Calculated properties

Formula & Case & Functional & Remark & Result \\
\hline
Mo vacancy near the interface of amorphous HfO2 on monolayer MoS2 & z = 3.1 Å into the ML MoS2 from interface 2, site with 6 S nearest neighbours & TASK & one site in one model; not converged with the cell's size; a broken-symmetry spin state; the same calculation in HSE06 missed its lab check & effective correlation energy U (negative for negative-U behavior), charge state +3 0.12 eV \\
Si monovacancy near the interface between SiO2 and Si(111) & Δz = 1.5 Å into Si from interface 2, site with coordination 4 (all Si) & TASK & one site in one model; the defect moves or rebonds away from this site; includes a wider rearrangement of the stack; the same calculation in HSE06 missed its lab check & effective correlation energy U (negative for negative-U behavior), charge state +1 -0.03 eV \\
interstitial O in amorphous In-Ga-Zn oxide (In:Ga:Zn = 4:2:3) & at a site where it rests at charge 0 as a peroxide ion, with O bonded to Zn at 1.91 Å, In at 2.18 Å, and O bonded to In at 2.22 Å, In at 2.28 Å, In at 2.31 Å & DFT-r2SCAN & a learned potential made the glass; not checked against measurements, and a related check on crystals missed; a single hole may be bound too weakly; one site in one model; a lower form of another sort isn't counted; the holes would rather be in the valence band & U_eff -0.22 eV \\
Au on Si's site near the interface of pseudomorphic Si0.75Ge0.25 on Si(001) & 2.1 Å into the Si0.75Ge0.25 from interface 1, at a site bonded to 4 Si & DFT-r2SCAN & one site in one model & effective correlation energy U (negative for negative-U behavior), charge state 0 0.25 eV; effective correlation energy U (negative for negative-U behavior), charge state -1 0.47 eV \\
near-interface oxygen vacancy in a-La2O3/a-HfO2 & distance to interface 1 = 4.9 Å, in a-La2O3, La coordination number 4 & DFT-HSE06 & one site in one model; not converged with the cell's size; this method missed its lab check & effective correlation energy U (negative for negative-U behavior), charge state 0 0.66 eV \\
substitutional N on the O site in amorphous Ga-Zn-O (Ga:Zn = 2:1) & arithmetic mean of 3 sites, each with 2 Ga and 2 Zn adjacent to the replaced O atom & DFT-HSE06 & a learned potential made the glass; not checked against measurements, and a related check on crystals missed; a single hole may be bound too weakly & U_eff -0.37 eV \\
substitutional nitrogen (N_O) near the interface in an amorphous Al2O3-on-InGaZnO4 stack, both layers amorphous & distance to interface 2 = 2.6 Å, in a-Al2O3, Al coordination number 2 & DFT-r2SCAN & one site in one model; not converged with the cell's size; its depth differs with its charge; the same calculation in HSE06 missed its lab check & effective correlation energy U (negative for negative-U behavior), charge state +1 0.48 eV \\
interstitial H near the interface of amorphous HfO2 on amorphous SiO2 & 0.1 Å into the amorphous HfO2 from interface 1, bonded to 1 O at charge +1, bonded to 1 Si at charge -1 & DFT-r2SCAN & one site in one model; includes a wider rearrangement of the stack; the H stays a proton, with its electrons on the stack's own atoms; not converged with the cell's size; the same calculation in HSE06 missed its lab check & effective correlation energy U (negative for negative-U behavior), charge state 0 -2.89 eV \\
V_Ga near the SiO2/GaN(1-100) interface & 3.4 Å into the GaN from interface 2, site bonded to 4 N & DFT-HSE06 & one site in one model; the defect moves or rebonds away from this site; a broken-symmetry spin state; this method missed its lab check & effective correlation energy U (negative for negative-U behavior), charge state +2 0.21 eV; effective correlation energy U (negative for negative-U behavior), charge state +1 -0.36 eV \\
V_Ga near the Al2SiO5/GaN(0001) interface & 4.1 Å deep in GaN from interface 2, the N-polar (000-1) face of GaN in contact with Al2SiO5, 4-fold N coordinated & TASK & one site in one model; the defect moves or rebonds away from this site; not converged with the cell's size; the same calculation in HSE06 missed its lab check & effective correlation energy U (negative for negative-U behavior), charge state +2 -0.14 eV; effective correlation energy U (negative for negative-U behavior), charge state +1 0.27 eV \\
O_i point defect near the interface of a-HfO2 on a-Al2O3 & at a depth of 1.7 Å in amorphous Al2O3 from interface 1, bonded to 2 Al + 1 Hf for q = +2 and to 3 Al for q = -2 & TASK & one site in one model; the defect moves or rebonds away from this site; its depth differs with its charge; the same calculation in HSE06 missed its lab check & effective correlation energy U (negative for negative-U behavior), charge state +1 0.02 eV; effective correlation energy U (negative for negative-U behavior), charge state 0 1.02 eV \\
O interstitial in amorphous In2O3 & site where the 0 charge state forms a peroxide anion, one O coordinated to three In at 2.17, 2.46 and 2.46 Å, the other to two In at 2.12 and 2.22 Å & HISS & a learned potential made the glass; not checked against measurements, and a related check on crystals missed; a single hole may be bound too weakly; one site in one model; may include the glass's own relaxation; includes a lasting rearrangement of the glass & U_eff -0.54 eV \\